Q: What does one-shot HSE06 on r2SCAN+rVV10 orbitals and geometries give for a free-standing (101) film of 8 cation layers cut from tetragonal (P42/nmc) Hf0.5Zr0.5O2 (indexed on a 3.6 × 3.6 × 5.2 Å cell, Hf and Zr in alternate planes, with 4 × (O replaced by 2 F) on each face per 45 Å² cell) (remark: not checked against measurements; it may have no barrier to the lower form; only metastable)?
A: The surface energy (mean of both faces, relative to the crystal and free HF and H2O at 0 K) is -0.9 J/m2, the energy relative to the bulk monoclinic (P21/c) phase and free HF and H2O at 0 K is -26.0 meV per cation, the energy change from the bare film (per O replaced by 2 F, taking up HF and giving off H2O, negative if favorable) is -1.436 eV and the change in ionisation energy from the bare film (from the bulk band edge, mean of both faces) is 0.66 eV.

Q: What does LDA on r2SCAN+rVV10 geometries give for a (0001) slab in vacuum with 6 cation layers cleaved from bulk wurtzite ZnO (space group P6_3mc) (2×2 lateral cell of 36 Å², positive face decorated with OH⁻ and negative face with H⁺, 2 per face per cell) (remark: not checked against measurements)?
A: The surface energy (mean of both faces, relative to the crystal and free H2O at 0 K) is 0.5 J/m2 and the energy relative to the bulk wurtzite (P63mc) phase and free H2O at 0 K is 92.3 meV per cation.

Q: What does r2SCAN on r2SCAN+rVV10 geometries give for a free-standing α-PbO2-type (Pbcn) GeO2(001) slab with 6 cation layers (indexed with a = 4.3 Å, b = 5.3 Å, c = 4.8 Å, no adsorbates) (remark: not checked against measurements)?
A: The surface energy (mean of both faces) is 1.4 J/m2.

Task: estimate the LDA on rescaled PBEsol geometries result for the (401) surface plane of cubic cobalt (Co) [Fm-3m] (unreconstructed (100) vicinal) (remark: not checked against measurements).
Answer: surface energy 3.4 J/m2
Experiment gives Co (Fm-3m) a mean surface energy of 1.95 J/m² (solid-vapour, near melting point).